DFT results

r2SCAN+rVV10 run on 3-atom Mo cluster on Cl-covered Si(100)-(2×1), each dimer atom bearing one Cl, lowest form found, including any reaction with the surface (remark: this method missed its lab check; it reacts with the surface, and a lower structure may well be missing) finished: per-atom energy with the bulk metal as zero = 1.65 eV, average binding energy per atom of the supported cluster, free-atom reference (positive = bound) = 4.34 eV